Calculated properties

hybrid DFT (HSE06) predicts that Be₄CuN₃ (#166) has a computed band gap of 2.00 eV.
hybrid DFT (HSE06) predicts that Sn₃In₁₀Tl₂Te₁₉ (#5) has a computed band gap of 1.39 eV.